First-principles data

According to r²SCAN+rVV10, C2H6/fluorinated rutile-SnO2(110) (F_t 4.7 nm⁻², F_br 4.7 nm⁻²) (0.78 intact molecules per nm²) (remark: not checked against measurements; depends on the slab's thickness) has an adsorption energy (negative if bound) of -0.24 eV.